InGaTe2 in R3m / PBE+D3 / energy of formation -0.36 eV per atom
SbAlP2 in R3m / SCAN / energy of formation -0.10 eV per atom
Br₁₀K₃OW₂ in I4/mmm, No. 139 / DFT-PBE / energy of formation -1.23 eV per atom
HgMnTe₂ in Pmmm, No. 47 / LAK (remark: doubtful: it includes the strain energy of another functional's geometry) / energy of formation -0.01 eV per atom
In₃NP₂ in Cmc2₁, No. 36 / DFT-PBE (remark: doubtful: it includes the strain energy of another functional's geometry) / energy of formation -0.10 eV per atom
As₂In₅N₃ in I4̄m2, No. 119 / PET-OMat-S (machine-learned potential) / energy of formation 0.09 eV per atom
Hf3CN2 in I4/mmm / DFT (LDA) (remark: doubtful: it includes the strain energy of another functional's geometry) / energy of formation -2.02 eV per atom
O₅TaV in Pm, No. 6 / DFT (r2SCAN) (remark: doubtful: it includes the strain energy of another functional's geometry) / energy of formation -2.68 eV per atom
LiPdSn₂ in Fm3̄m, No. 225 / MACE-MPA-0 (machine-learned potential) / energy of formation -0.39 eV per atom
WMoS2Te2 in P-6m2 / DFT (LDA) (remark: doubtful: it includes the strain energy of another functional's geometry) / energy of formation -0.60 eV per atom
ClMg₂Sb in P3m1, No. 156 / DFT (r2SCAN) (remark: doubtful: it includes the strain energy of another functional's geometry) / energy of formation -0.97 eV per atom
CCd₂Mn₆N in P4/mmm, No. 123 / SevenNet-0 (machine-learned potential) / energy of formation -0.04 eV per atom